{"compound": "LiTaCoAl", "space_group": "#216", "method": "PBEsol", "electron effective mass [m₀]": 0.65}
{"compound": "MgLi2SiS4", "space_group": "#121", "method": "optB88-vdW", "electron effective mass [m₀]": 0.32}
{"compound": "Mo3Se2S2Te2", "space_group": "Cm", "method": "vdW-DF2", "remark": "doubtful", "electron effective mass [m₀]": 1.03}
{"compound": "ordered InTe0.5Se0.5", "space_group": "#8", "system": "nanosheet, 1L", "method": "r²SCAN+D3(BJ)", "electron effective mass [m₀]": 0.38}
{"compound": "Pb2CdO2I2", "space_group": "#12", "method": "OFR2", "remark": "doubtful", "electron effective mass [m₀]": 0.45}
{"compound": "ordered CuIn0.5Al0.5Se2", "space_group": "#121", "method": "r²SCAN", "electron effective mass [m₀]": 0.09}
{"compound": "ordered Ga0.25Al0.75P0.5As0.5", "space_group": "#38", "method": "SCAN", "electron effective mass [m₀]": 0.33}
{"compound": "NaPbIrH6", "space_group": "#216", "method": "HISS", "electron effective mass [m₀]": 0.49}
{"compound": "ordered AcOBr0.75Cl0.25", "space_group": "#107", "method": "LDA", "electron effective mass [m₀]": 0.51}
{"compound": "Ag2GaBO4", "space_group": "#82", "method": "HSE06", "electron effective mass [m₀]": 0.34}
{"compound": "ordered SrHf0.5Zr0.5O3", "space_group": "#83", "method": "r²SCAN", "electron effective mass [m₀]": 0.53}
{"compound": "BaPbHfZrO6", "space_group": "Cm", "method": "PBEsol", "electron effective mass [m₀]": 0.42}
{"compound": "Ca4PBr5", "space_group": "C2/m", "method": "HSE06", "electron effective mass [m₀]": 0.54}
{"compound": "AgCNTe", "space_group": "#58", "method": "r²SCAN", "electron effective mass [m₀]": 0.51}
{"compound": "HgHI", "space_group": "#1", "system": "nanosheet, 2 monolayers", "method": "HSEsol", "electron effective mass [m₀]": 0.29}
{"compound": "Cs2SeF4Cl2", "space_group": "I4/m", "method": "HSE06", "remark": "doubtful", "electron effective mass [m₀]": 1.80}
{"compound": "CsPb2F5", "space_group": "#139", "method": "LDA", "electron effective mass [m₀]": 0.43}
{"compound": "ordered Sc0.4In0.4Ga0.2N", "space_group": "#12", "method": "PBEsol", "remark": "doubtful", "electron effective mass [m₀]": 0.19}
{"compound": "Cs2K2ZnBiSb", "space_group": "#160", "method": "PBEsol", "electron effective mass [m₀]": 0.22}
{"compound": "BaMnAs2O8", "space_group": "C2/m", "method": "r²SCAN+rVV10", "remark": "not the ground state; doubtful", "electron effective mass [m₀]": 1.54}
{"compound": "ordered Zn0.5Cd0.5S0.25Te0.75", "space_group": "#35", "method": "r²SCAN", "electron effective mass [m₀]": 0.11}
{"compound": "Zn3Sb2O6", "space_group": "#14", "method": "optB86b-vdW", "electron effective mass [m₀]": 1.90}
{"compound": "LiSnBr3", "space_group": "#36", "system": "nanosheet, 1L", "method": "rev-vdW-DF2", "electron effective mass [m₀]": 0.53}
{"compound": "ordered Ca2NBr0.5I0.5", "space_group": "#166", "method": "PBEsol", "electron effective mass [m₀]": 0.54}
{"compound": "YGaCO", "space_group": "#12", "method": "r²SCAN", "remark": "doubtful", "electron effective mass [m₀]": 0.53}
{"compound": "InAl2As3", "space_group": "#31", "method": "r²SCAN+rVV10", "electron effective mass [m₀]": 0.33}
{"compound": "KPdH", "space_group": "#63", "method": "r²SCAN", "electron effective mass [m₀]": 0.51}
{"compound": "Lu6TeO12", "space_group": "#148", "method": "r²SCAN+D3(BJ)", "electron effective mass [m₀]": 0.65}
{"compound": "ZnIn2SiN4", "space_group": "Fmm2", "method": "r²SCAN", "electron effective mass [m₀]": 0.18}
{"compound": "K3NaCu4S4", "space_group": "C2/m", "method": "PBEsol", "electron effective mass [m₀]": 0.12}
{"compound": "Na4Ag2SbBi", "space_group": "#38", "method": "LDA", "electron effective mass [m₀]": 0.23}
{"compound": "SrMnF6", "space_group": "R-3m", "method": "r²SCAN", "remark": "doubtful", "electron effective mass [m₀]": 2.24}